DFT results

With r2SCAN on r2SCAN+rVV10 geometries, we obtain for the reaction Ge-Ge + CH3OH → Ge-OCH3 + H-Ge of one molecule with one Ge-Ge bond in amorphous-phase GeSe (site picked for a low transition state and a low product: 2.52 Å bond, attacked Ge coordinated by 3 Se and 1 Ge, leaving Ge coordinated by 2 Se and 2 Ge at 96°, 102°, 140° to the bond) (remark: the same calculation in r2SCAN+rVV10 missed its lab check on reaction energies; a learned potential made the glass) a reaction energy (from the free gas and the empty glass, negative if favourable) of 0.99 eV.

Calculations on an O atom (in C4H10AlO3; bonded to 2 O) of the adsorbed product of the step O-AlEt2* + O3 → O-AlEt(OOOEt)* (earlier: AlEt3 monomer binds at O-H and loses Et as C2H6) on α-cristobalite SiO2(101) with 4.9 single silanols per nm² (coverage 0.61 per nm²) with r2SCAN ΔSCF on r2SCAN+rVV10 geometries (remark: its lab check passed, but had no case like this; the product may have lower forms) yield an initial-state part of the O 1s shift (relative to the substrate's own line) of 2.41 eV.

Calculations on Si-Si oxidation in SiHF2-SiH3 (Si cluster model) by aqueous H2O2 + NH3 (stepwise oxidation by 1 molar preassociated etchant with 3 added explicit waters) with ωB97M-V/SMD//B3LYP-D4 (remark: this method missed its lab check) yield a gas-phase electronic part of the Gibbs energy barrier at 25 °C of 6.5 kJ/mol, a continuum solvation part of the Gibbs energy barrier at 25 °C of 36.7 kJ/mol, a zero-point part of the Gibbs energy barrier at 25 °C of -7.5 kJ/mol, a thermal enthalpy part of the Gibbs energy barrier at 25 °C of 0.8 kJ/mol and an entropic (-TΔS) part of the Gibbs energy barrier at 25 °C of -4.2 kJ/mol.

With r2SCAN on r2SCAN+rVV10 geometries, we obtain for a surface Cl atom (bonded to Cl and Ti; 0.2 Å above the adsorbate-free surface's top heavy atom) beside reacted F2 (split into 2 × F (on Ti)) on chlorinated rutile TiO2(110), with 2.6 terminal Cl and 2.6 bridging Cl per nm² (surface concentration Γ = 0.87 nm⁻²) (remark: other products may be lower) a Bader charge of Cl (ground state) of -0.12 e.

With RPBE on r2SCAN geometries, we obtain for Zr on Ni's site in amorphous Ni50Ta50 (mean over sites) (remark: not checked against measurements; a learned potential made the glass; some hops differ from the host atom's; only 1 site gave a value; sites were chosen for an easy hop of the host's atom) a binding energy to a neighbouring Ni vacancy (positive if they attract) of 0.08 eV.

With r2SCAN+rVV10, we obtain for the band of the Ge-N stretch of N bonded to two C and Ge (the higher in wavenumber of 2 such; one mode per cell) at the reacting site after the step Hf(NEtMe)4 → Hf(NEtMe)3* + NEtMe* on bare Ge(100), with buckled dimers (p(2×2)) (1.3 nm² cell) (remark: the product may have lower forms) a harmonic wavenumber of 557 cm-1 and a harmonic wavenumber with D in place of H of 488 cm-1.

With r2SCAN on HSE06 geometries, we obtain for a defect pair of Sc replacing Zr and Ti replacing Zr (Sc_Zr–Ti_Zr) in monoclinic zirconium(IV) oxide (P21/c, no. 14) (charge 0, spin 1/2, about C1 symmetry, nucleus: Ti with 7 O at 1.81 to 2.44 Å, part of the defect, 4.21 Å from the atom with the most spin) (remark: a lower, rearranged state exists) a net spin on the atom (in its Voronoi cell) of -0.002 electrons.

Calculations on hydrogen interstitial (H_i) in amorphous In-Sc oxide with In:Sc = 5:1 with HSE06 (relaxed in HSE06) (remark: a learned potential made the glass; not checked against measurements; leaves out levels buried in the valence band; some of its traps are shallow in r2SCAN, and may ionise in a larger cell) yield a standard deviation over sites of the filled Kohn-Sham defect level (charge -1, as a hydroxyl beside two trapped electrons) of 0.24 eV.

With B2GP-PLYP-D3(BJ)//ωB97X-D3(BJ), we obtain for the gas-phase dissociative electron attachment e⁻ + Se(NH2)(OtBu) → Se(OtBu) + NH2⁻ (remark: not checked against measurements) a thermochemical threshold energy at 0 K of 1.84 eV.

With optB88-vdW//rev-vdW-DF2, we obtain for the reaction HI* → H* + I* on Ir(111) precovered with 7.8 CO per nm² (1.03 nm² cell) (remark: not checked against measurements; the layer rearranges into a higher form than its reference, and a lower one may exist; an adsorbed state may be short-lived) a reaction energy (each species adsorbed separately) of -1.56 eV.

Calculations on Ba on Hf's site next to F on O's site in monoclinic HfO2 (P21/c) (on the O site with 3 Hf neighbours at a mean 2.08 Å, net spin 1 μB at charge 0 and 0 μB at charge -1) with r2SCAN + one-dimensional multiphonon theory with HSE06 coupling (remark: one charge is never the lowest (negative U); the host also self-traps holes; from an extrapolated curve; near or past the s-wave limit, so it only shows fast capture; such values missed their lab check badly, and real capture can be far faster) yield a direct multiphonon capture cross-section at 300 K (hole capture at charge -1) of 4.9e-14 cm².

With r2SCAN-D4/SMD//B3LYP-D4, we obtain for the Sc-N bond-breaking step in wet etching of ScN (modeled by the Sc(OH)2(H2O)-NHSc(OH)2(H2O) cluster) by liquid water (3 extra explicit H2O, pure water, hydrolysis reaction) (remark: this method missed its lab check; includes the metal's uptake of water; the metal may hold too few waters; forms with a further bridge, which can be much lower, were left out) a Gibbs energy of the product complex relative to the separated reactants (25 °C) of -128.5 kJ/mol.

With DD-PBE0 on r2SCAN geometries, we obtain for interstitial Ga in amorphous TiO2 (charge q = +3, EF − E_VBM = Eg/2, mean of the per-cell minimum-energy sites) (remark: not checked against measurements; a learned potential made the glass) a solution energy (against a free Ga atom) of -6.36 eV.

With r2SCAN+rVV10, we obtain for the ligand transfer O* + SiF4 → O-SiF3* + F*, which hands F to a top Mg atom (originally bonded to 5 O) on MgO (100) surface, no adsorbates (in-plane supercell area: 1.41 nm2) (remark: the saddle covers only a later part of the step; the saddle may be that of another motion) a F-Mg distance at the transition state (a bond that the reaction forms) of 2.03 Å, a Si-O distance at the transition state (a bond that the reaction forms) of 1.59 Å, a Si-F distance at the transition state (a bond that the reaction breaks) of 3.96 Å and a lower bound on the transition state's imaginary frequency of 27 cm-1.

With RPBE//r2SCAN+rVV10, we obtain for the reaction Al(CH3COO)2* + F* → Al vacancy + AlF(CH3COO)2(g) at a top Al atom (originally bonded to 3 F and 3 O) on fluorinated α-Al2O3(0001), with 10.2 F per nm² (in a rebuilt form of the surface, 1.37 nm² cell) (remark: not checked against measurements; the surface has many rebuilt forms, and lower ones may exist) a desorption energy of the etch product of 3.46 eV.

Calculations on the etch step *Ga + *AsH2 + HBr(g) → *Ga-Br + AsH3(g) (HBr turning AsH2 into AsH3; once the site has reacted with 2 HBr) on bare (110)-oriented GaAs substrate (lateral cell size: 1.35 nm²) with r2SCAN+rVV10 yield a Ga-Br distance at the transition state (a bond that the reaction forms) of 2.82 Å, a As-H distance at the transition state (a bond that the reaction forms) of 1.93 Å, a Br-H distance at the transition state (a bond that the reaction breaks) of 1.65 Å, a As-Ga distance at the transition state (a bond that the reaction breaks) of 2.51 Å and a lower bound on the transition state's imaginary frequency of 217 cm-1.

With HSE06, we obtain for N on O's site near the interface of SiO2 on the polar faces of GaN (2.6 Å into the amorphous SiO2 from interface 2, the N face, (000-1), of GaN against SiO2, at a site bonded to 2 Si) (remark: one site in one model; includes a wider rearrangement of the stack; not converged with the cell's size; this method missed its lab check) a transition level above valence band of amorphous SiO2 (+2/+1) of 1.76 eV and a transition level below conduction band of amorphous SiO2 (+2/+1) of 5.71 eV.

Calculations on the 11 non-hydroxyl O atoms (those within 4 Å of the defect) at interstitial H (charge -1; as a hydroxyl; nearest metals Ga at 2.4 Å, In at 2.7 Å, In at 2.7 Å, In at 2.9 Å and In at 3.1 Å) in In-Ga-Zn oxide (amorphous, 4:1:1 metal atomic ratio) with r²SCAN (remark: not checked against measurements; a learned potential made the glass; metals trap two of the electrons, and in HSE06 such forms are almost never as stable as charge +1; includes a lasting rearrangement of the glass; without the cell's charged background, about 0.2 eV higher per unit of positive charge) yield a mean initial-state O 1s binding-energy shift (relative to the same atoms without the defect) of 0.06 eV.

Calculations on an O atom (bonded to 1 Ga and 3 Zn; 3.22 Å from the defect) at an O vacancy with one H 3.6 Å away (charge -1; as H on metal; the missing O was bonded to 2 In and 1 Ga; the metals nearest to the vacant site are Zn at 1.5 Å, In at 1.9 Å, Zn at 2.1 Å, Zn at 2.6 Å and Ga at 3.0 Å) in melt-quenched amorphous InGaZnO4 (quench rate 270 K/ps) with r²SCAN (remark: such values missed their lab check; a learned potential made the glass; metals trap two of the electrons, and in HSE06 such forms are almost never as stable as charge +1; includes a lasting rearrangement of the glass) yield a quadrupole coupling C_Q of ¹⁷O of -2.32 MHz and a field-gradient asymmetry η of 0.31.

With DD-PBE0, we obtain for interstitial H in a non-crystalline In-Sn-Zn mixed oxide (In:Sn:Zn = 3:1:2 by moles of metal) (mean across sites) (remark: a learned potential made the glass; not checked against measurements) a transition level below conduction band (+1/-1, counting only the hydride at -1) of -0.92 eV.

Calculations on a Ga atom (neighbours O at 1.79, 1.83, 1.86 and 1.86 Å; nearest metal Ga at 3.11 Å) in amorphous Ga-Zn-O with Ga:Zn = 1:1 (quenched, defect-free, sample ID 6) with HSE06 ΔSCF on r2SCAN geometries (remark: not checked against measurements; a learned potential made the glass) yield a core-level Ga 2p binding-energy shift (relative to its element's mean in the defect-free film) of -0.21 eV.

Calculations on the band of the scissor of GeH2 bonded to C and Si (mixed with the rock of CH3 bonded to Ge; one mode per cell) at the reacting site after the step GeH3CH3(g) → GeH2CH3* + H* (at the two atoms of one dimer (bare Si and bare Si)) on bare silicon (001) surface with a 2×1 reconstruction (slab model with a cell area of 2.4 nm²) with r2SCAN+rVV10 (remark: the product may have lower forms) yield a harmonic wavenumber of 866 cm-1.

Calculations on Cu replacing La (Cu_La) in A-lanthanum sesquioxide (total spin moment of 1 μB in the +1 charge state and 0 μB in the 0 charge state) with r²SCAN (remark: it has rearranged away from the named sites; the same atoms are lower as another defect; such energies were too low in their lab check) yield a vertical emission energy if radiative (electron capture at charge +1) of 3.54 eV.

Calculations on Mn at the bcc Mo Σ11 (332)[1-10] symmetric tilt boundary (0.93 nm² per solute atom) with r²SCAN (remark: this method missed its lab check) yield a segregation energy from a substitutional site in bulk Mo (negative if bound) (most stable site) of -0.51 eV.